{"compound": "Mn-Pt-Zn compound Mn2Pt5Zn", "system": "(100)-cut slab, film thickness ~8 Å, {110}-oriented with respect to the parent cubic axes, Cr in place of the outermost Mn", "method": "HSE", "calculated bandgap energy [eV]": 0.00}